With DFT (r2SCAN), we obtain for CrPd₁₄Ge in P4/mmm a net magnetization of 0.2 μB per atom.

With r2SCAN+rVV10, we obtain for YBrCl₂ in C2/m an enthalpy of formation of -2.5 eV/atom.

Calculations on Ca₂NiAuN in P4/mmm with DFT (r2SCAN) yield a plasma frequency of 3.56 eV, an RMS Fermi velocity of 4.96 ×10⁵ m/s, a resistivity–mean free path product (ρλ) of 20.5 ×10⁻¹⁶ Ω m², a minimum plasma energy ħω_p of 2.68 eV, a ħω_p (max) of 4.86 eV and a ρ × λ (best axis) of 12.2 ×10⁻¹⁶ Ω m².

Calculations on C₃H₁₀CdCl₂O₂S in Pna2₁ with r2SCAN+rVV10 yield a mean Bader basin volume V_Bader of Cd of 15.3 Å^3, a mean Bader basin volume V_Bader of H of 6.0 Å^3, a mean Bader basin volume V_Bader of C of 10.4 Å^3, a mean Bader basin volume V_Bader of O of 15.4 Å^3, a mean Bader basin volume V_Bader of S of 17.1 Å^3 and a mean Bader basin volume V_Bader of Cl of 30.6 Å^3.